Computed values

formula, case, theory, remark, smallest Sb-Cu spacing around the Sb solute [Å], smallest Sb-Ta spacing around the Sb solute [Å], Bader charge on the Sb solute atom [e], Voronoi volume V_V of solute Sb [Å3]
Sb-doped Cu(111)/bcc Ta(110) coincidence interface, "most stable site, 1 solute atom per 0.78 nm² of interface area, commensurate at 14:10 surface cells, rotation 10.2°, ε(Ta) = 3.1% and -2.7%", r²SCAN, "an idealized interface, with no sites tried inside the Ta", 2.57, 2.76, -0.29, 14.5